{"formula": "gas-phase GeF2(NH2)2 fragmenting into GeF(NH2)2 and atomic fluorine", "xc": "PBE0-D3(BJ)//ωB97X-D3(BJ)", "remark": "not checked against measurements", "bond cleavage energy at 0 K [eV]": 5.39}
{"formula": "gas-phase TeOBr fragmenting into TeBr and atomic oxygen", "xc": "CCSD(T)//ωB97X-D3(BJ)", "remark": "not checked against measurements", "bond cleavage energy at 0 K [eV]": 3.55}
{"formula": "gas-phase dissociation Rh(Me-amd)(C2H4)2 → Rh(C2H4)2 + Me-amd", "case": "Me-amd: N,N'-dimethylacetamidinato", "xc": "ωB97M-V//ωB97X-D3(BJ)", "remark": "not checked against measurements", "bond cleavage energy at 0 K [eV]": 3.15}
{"formula": "reaction C6F12O(g) → CF3CFC(O)CF2CF3(g) + CF3(g)", "case": "parent molecule: perfluoro(2-methyl-3-pentanone)", "xc": "PBE0-D3(BJ)//ωB97X-D3(BJ)", "remark": "not checked against measurements", "bond cleavage energy at 0 K [eV]": 3.05}
{"formula": "gas-phase dissociation PCl2(NEtMe) → PCl(NEtMe) + Cl", "xc": "PBE0-D3(BJ)//ωB97X-D3(BJ)", "remark": "not checked against measurements", "bond cleavage energy at 0 K [eV]": 3.48}
{"formula": "gas-phase dissociation SH(NMe2) → SH + NMe2", "xc": "PBE0-D3(BJ)//ωB97X-D3(BJ)", "remark": "not checked against measurements", "bond cleavage energy at 0 K [eV]": 2.44}
{"formula": "gas-phase dissociation GeCl2(OEt) → GeCl2 + OEt", "xc": "B2GP-PLYP-D3(BJ)//ωB97X-D3(BJ)", "remark": "not checked against measurements; a structure keeps a stray imaginary mode", "bond cleavage energy at 0 K [eV]": 1.77}
{"formula": "gas-phase dissociation InBr3(OMe2) → InBr2(OMe2) + Br", "xc": "r²SCAN-D4//ωB97X-D3(BJ)", "remark": "not checked against measurements", "bond cleavage energy at 0 K [eV]": 3.37}